Simulation summary

We ran PBEsol on orthorhombic CdMg2Te3 (Cmc21) and found that its static ε_r is 9.